BaNiF5 [P212121] (at 600 K) was studied in r2SCAN+U, where its lattice thermal conductivity along the a axis equals 0.88 W/m-K, its b-axis lattice thermal conductivity equals 0.95 W/m-K and its lattice thermal conductivity along the c axis equals 1.1 W/m-K.
Sr4Ru4O11 [P1] (at 300 K) was studied in r²SCAN, where its lattice thermal conductivity equals 1.7 W/m-K, its κ_L (isotopically pure) equals 1.7 W/m-K, its phonon thermal conductivity for a grain size of 100 nm equals 1.6 W/m-K, its thermal diffusivity α (lattice only) equals 0.64 mm²/s, its heat capacity at constant volume (C_v) equals 2.69 MJ/(m³ K) and its heat-capacity-weighted anharmonic phonon linewidth as a percentage of frequency equals 5.4.
ordered Ba0.5Sr0.5F [R-3m] (at 300 K) was studied in r²SCAN (remark: metallic, and in good metals electrons carry most of the heat; the lattice part leaves out scattering by electrons, so may be too high), where its lattice thermal conductivity equals 4.4 W/m-K, its κ_L (isotopically pure) equals 4.4 W/m-K, its phonon thermal conductivity for a grain size of 100 nm equals 2.8 W/m-K, its thermal diffusivity α (lattice only) equals 3.2 mm²/s, its heat capacity at constant volume (C_v) equals 1.39 MJ/(m³ K) and its heat-capacity-weighted anharmonic phonon linewidth as a percentage of frequency equals 2.4.
Ca2Al2O5 [Fmmm] (at 300 K) was studied in r²SCAN, where its lattice thermal conductivity equals 5.6 W/m-K, its κ_L (isotopically pure) equals 5.6 W/m-K, its phonon thermal conductivity for a grain size of 100 nm equals 4.0 W/m-K, its thermal diffusivity α (lattice only) equals 2.1 mm²/s, its heat capacity at constant volume (C_v) equals 2.65 MJ/(m³ K) and its heat-capacity-weighted anharmonic phonon linewidth as a percentage of frequency equals 3.4.
Cu(IO3)2·2H2O [P21/c] (at 300 K) was studied in r2SCAN+rVV10, where its lattice thermal conductivity equals 2.4 W/m-K, its κ_L (isotopically pure) equals 2.4 W/m-K, its phonon thermal conductivity for a grain size of 100 nm equals 2.0 W/m-K, its thermal diffusivity α (lattice only) equals 1.1 mm²/s, its heat capacity at constant volume (C_v) equals 2.29 MJ/(m³ K) and its heat-capacity-weighted anharmonic phonon linewidth as a percentage of frequency equals 3.6.
Within r²SCAN, CuGaF6 [R-3] (at 600 K) is found to have a lattice thermal conductivity of 6.4 W/m-K, a κ_L (isotopically pure) of 6.4 W/m-K, a phonon thermal conductivity for a grain size of 100 nm of 5.2 W/m-K, a thermal diffusivity α (lattice only) of 1.8 mm²/s, a heat capacity at constant volume (C_v) of 3.52 MJ/(m³ K) and a heat-capacity-weighted anharmonic phonon linewidth as a percentage of frequency of 3.9.
Within r²SCAN, FrY3F10 [Fm-3m] (at 300 K) is found to have a lattice thermal conductivity of 3.1 W/m-K, a κ_L (isotopically pure) of 3.1 W/m-K, a phonon thermal conductivity for a grain size of 100 nm of 2.3 W/m-K, a thermal diffusivity α (lattice only) of 1.2 mm²/s, a heat capacity at constant volume (C_v) of 2.52 MJ/(m³ K) and a heat-capacity-weighted anharmonic phonon linewidth as a percentage of frequency of 2.3.
Within r2SCAN+rVV10, In6Se7 [P21/m] (at 300 K) is found to have a lattice thermal conductivity along the a axis of 0.48 W/m-K, a b-axis lattice thermal conductivity of 0.83 W/m-K and a lattice thermal conductivity along the c axis of 0.39 W/m-K.